DFT results

Within PET-OMAD-S (machine-learned potential), cubic AgPb₃ in Pm3̄m, No. 221 (remark: doubtful: the cell and its end members may not have kept one structure) is found to have an energy of mixing from Pb and Ag in the Fm-3m structure of 120.9 meV/atom.